{"compound": "amorphous InGaZnO4 of low density (5.53 g/cm³)", "system": "Ga atom (neighbours O at 1.83, 1.87 and 1.88 Å; H at 1.62 Å; nearest metal Ga at 2.97 Å; 1.62 Å from the defect) at an O vacancy holding one H (charge -1; as H on metal; the missing O was bonded to 1 In, 1 Ga and 2 Zn; nearest metals Ga at 1.9 Å, Zn at 2.0 Å, In at 2.2 Å, Zn at 2.7 Å and Ga at 3.5 Å)", "method": "r²SCAN ΔSCF", "remark": "not checked against measurements; a learned potential made the glass; it may ionize in a larger cell; metals trap two of the electrons, and in HSE06 such forms are almost never as stable as charge +1; without the cell's charged background, about 0.2 eV higher per unit of positive charge", "core-level Ga 2p binding-energy shift (relative to its element's mean in the defect-free film) [eV]": 0.19}